wurtzite aluminum nitride (space group P6_3mc, No. 186), substitutional Re impurity at the Al site, charge -1, spin 5/2, about C3v symmetry, nucleus: N with 3 Al at 1.84 to 1.85 Å and 1 Re at 2.15 Å, 2.15 Å from the atom with the most spin, mean of 3 alike
functional: r2SCAN on HSE06 geometries
remark: in a test radical the isotropic part was over 25% off the all-electron value
¹⁴N isotropic hyperfine coupling constant: 4.38 MHz
dipolar hyperfine coupling T of ¹⁴N (A∥ = A_iso + 2T): -0.19 MHz

cubic boron nitride, substitutional Cr impurity at the B site, charge 0, spin 3/2, about C2v symmetry, nucleus: N with 3 B at 1.49 to 1.53 Å and 1 Cr at 1.81 Å, 1.81 Å from the atom with the most spin, mean of 2 alike
functional: r2SCAN on HSE06 geometries
remark: in a test radical the isotropic part was over 25% off the all-electron value
¹⁴N isotropic hyperfine coupling constant: -0.73 MHz
dipolar hyperfine coupling T of ¹⁴N (A∥ = A_iso + 2T): 1.23 MHz